Computed values

Crystal  Symmetry  System  Method  Remark  Result
ZrN (zirconium nitride)  P6$_{3}$/mmc  -  DFT (r2SCAN)  -  DOS within ~0.2 eV of E$_{F}$ 0.309 states/eV per atom
HfRuP  P-62m  -  rev-vdW-DF2  -  DOS within ~0.2 eV of E$_{F}$ 0.599 states/eV per atom
LuNi$_{2}$P$_{2}$C  I4/mmm  -  DFT (PBE)  -  DOS within ~0.2 eV of E$_{F}$ 0.511 states/eV per atom; intraband plasma frequency ω$_{p}$ (isotropic average) 4.397 eV; Drude ħω_p (ab-plane component) 4.593 eV; c-axis unscreened plasma energy 3.975 eV; bulk resistivity × MFP, directional mean 11.89 10⁻¹⁶ Ω m²; ρλ figure of merit for basal-plane transport 11.48 10⁻¹⁶ Ω m²
TiNbCSi  R3m  -  DFT (r2SCAN)  -  DOS within ~0.2 eV of E$_{F}$ 0.590 states/eV per atom; average v$_{F}$ 4.151 10⁵ m/s
Zr$_{4}$C$_{3}$  R-3m  -  DFT (LDA)  -  DOS within ~0.2 eV of E$_{F}$ 0.428 states/eV per atom
VNF  Cmmm  -  optB88-vdW  not the ground state  DOS within ~0.2 eV of E$_{F}$ 0.372 states/eV per atom; degree of spin polarisation around E$_{F}$ 55.69 %; maximum local spin moment 0.881 Bohr magnetons
PtPd5Si3  Amm2  +0.75% uniaxial strain along [001]  DFT (PBE)  -  DOS within ~0.2 eV of E$_{F}$ 0.208 states/eV per atom; strain-induced change in total energy 0.213 meV/atom; σ$_{uniaxial}$ (tensile > 0) 0.640 GPa
Bi2Te3-type indium(III) telluride  R-3m  in the Sb$_{2}$Te$_{3}$ lattice  DFT (LDA)  -  DOS within ~0.2 eV of E$_{F}$ 0.362 states/eV per atom
TiTaC$_{2}$  P4/mmm  -  DFT (LDA)  -  DOS within ~0.2 eV of E$_{F}$ 0.291 states/eV per atom; average v$_{F}$ 6.903 10⁵ m/s
WTe2  -  sheet, +4% uniaxial strain in its plane, at right angles to a shortest lattice vector  WC  -  DOS within ~0.2 eV of E$_{F}$ 0.228 states/eV per atom; strain-induced change in total energy 19.43 meV/atom; in-plane uniaxial stress (+ tensile, − compressive) 3.970 N/m
CuGe2  I4/mcm  started as Fmmm  DFT (PBEsol)  -  DOS within ~0.2 eV of E$_{F}$ 0.349 states/eV per atom
W$_{2}$CoB$_{2}$  Immm  at a pressure of 6 GPa  DFT (PBEsol)  -  DOS within ~0.2 eV of E$_{F}$ 0.469 states/eV per atom